First-principles data

Ga at the Cu/TiN coincidence phase boundary with (111) planes facing each other and Ti-terminated TiN, most favorable segregation site, 1 solute per 0.66 nm², supercell with 4:3 surface cells, rotation angle 30°, in-plane strains in TiN of -2.4% and -2.4%; r2SCAN (remark: an idealized interface, with no sites tried inside the TiN); shortest Ga-Cu distance from the solute: 2.41 Å; shortest Ga-Ti distance from the solute: 2.77 Å; Bader charge of the Ga solute: -0.23 e; Voronoi cell volume of the Ga solute: 12.5 Å^3